Simulation summary

| compound | space group | case | method | (0001) out-of-plane strain [%] |
|---|---|---|---|---|
| ordered Mg₀.₅Zn₀.₅O | R3m, #160 | +2.4% biaxial strain in the (0001) plane | PBEsol | -1.757 |